Calculated properties

CaScPt2Ga2 (space group P-3m1)
functional: DFT (r2SCAN)
average QTAIM atomic volume of Ca: 14.1 Å³
average QTAIM atomic volume of Sc: 10.4 Å³
average QTAIM atomic volume of Pt: 28.4 Å³
average QTAIM atomic volume of Ga: 17.4 Å³

NH4Mg(HSO4)(SO4)·2H2O (space group P-1)
functional: r²SCAN+rVV10
average QTAIM atomic volume of N: 14.8 Å³
average QTAIM atomic volume of H: 2.1 Å³
average QTAIM atomic volume of Mg: 4.6 Å³
average QTAIM atomic volume of S: 3.5 Å³
average QTAIM atomic volume of O: 16.0 Å³

Hf2Nb3P2 (space group C2/m)
functional: DFT (r2SCAN)
average QTAIM atomic volume of Hf: 15.6 Å³
average QTAIM atomic volume of Nb: 17.4 Å³
average QTAIM atomic volume of P: 18.9 Å³

SrPtGa2Si (space group Imm2)
functional: DFT (r2SCAN)
average QTAIM atomic volume of Sr: 17.8 Å³
average QTAIM atomic volume of Pt: 25.2 Å³
average QTAIM atomic volume of Ga: 17.5 Å³
average QTAIM atomic volume of Si: 18.5 Å³

NiMn3O8 (space group R-3m)
functional: r²SCAN+U+rVV10
average QTAIM atomic volume of Ni: 6.8 Å³
average QTAIM atomic volume of Mn: 6.7 Å³
average QTAIM atomic volume of O: 12.0 Å³

AgBi2PtO6 (space group R3)
functional: DFT (r2SCAN)
average QTAIM atomic volume of Ag: 18.2 Å³
average QTAIM atomic volume of Bi: 17.8 Å³
average QTAIM atomic volume of Pt: 12.6 Å³
average QTAIM atomic volume of O: 13.0 Å³

MnFe2Ti3(PO4)6 (space group P1)
functional: r²SCAN+U
average QTAIM atomic volume of Mn: 9.5 Å³
average QTAIM atomic volume of Fe: 11.0 Å³
average QTAIM atomic volume of Ti: 6.8 Å³
average QTAIM atomic volume of P: 2.8 Å³
average QTAIM atomic volume of O: 15.3 Å³

Ti3Bi (space group Cmcm)
functional: DFT (r2SCAN)
average QTAIM atomic volume of Ti: 14.9 Å³
average QTAIM atomic volume of Bi: 30.5 Å³

Pb2BiFeO6 (space group C2/m)
functional: r²SCAN+U
average QTAIM atomic volume of Pb: 19.7 Å³
average QTAIM atomic volume of Bi: 12.3 Å³
average QTAIM atomic volume of Fe: 7.5 Å³
average QTAIM atomic volume of O: 12.7 Å³

RaCe2Mn2O7 (space group I4/mmm)
functional: r²SCAN+U
average QTAIM atomic volume of Ra: 23.5 Å³
average QTAIM atomic volume of Ce: 17.4 Å³
average QTAIM atomic volume of Mn: 7.9 Å³
average QTAIM atomic volume of O: 12.7 Å³

Sc3Bi2Te (space group Fddd)
functional: r²SCAN+rVV10
average QTAIM atomic volume of Sc: 12.7 Å³
average QTAIM atomic volume of Bi: 40.3 Å³
average QTAIM atomic volume of Te: 39.0 Å³

Sc4IrPd2 (space group R-3m)
functional: DFT (r2SCAN)
average QTAIM atomic volume of Sc: 11.8 Å³
average QTAIM atomic volume of Ir: 26.6 Å³
average QTAIM atomic volume of Pd: 31.1 Å³

AgAu2 (space group Immm)
functional: DFT (r2SCAN)
average QTAIM atomic volume of Ag: 15.5 Å³
average QTAIM atomic volume of Au: 18.4 Å³

Sc10RuPd3 (space group P6_3/mmc)
functional: DFT (r2SCAN)
average QTAIM atomic volume of Sc: 14.8 Å³
average QTAIM atomic volume of Ru: 34.2 Å³
average QTAIM atomic volume of Pd: 31.9 Å³

Cu3TaSe3S (space group R3m)
functional: DFT (r2SCAN)
average QTAIM atomic volume of Cu: 14.8 Å³
average QTAIM atomic volume of Ta: 13.9 Å³
average QTAIM atomic volume of Se: 30.8 Å³
average QTAIM atomic volume of S: 27.2 Å³

SrAgP (space group P-6m2)
functional: DFT (r2SCAN)
average QTAIM atomic volume of Sr: 19.1 Å³
average QTAIM atomic volume of Ag: 23.7 Å³
average QTAIM atomic volume of P: 28.0 Å³